First-principles data

At the PET-OMat-S (machine-learned potential) level, Ag2Co2Si3Ge [#6] (remark: doubtful: the cell and its end members may not have kept one structure) shows an energy of mixing from CoAgSi2 and CoAgGe2 in the Pmc21 structure of -4.514 meV/atom.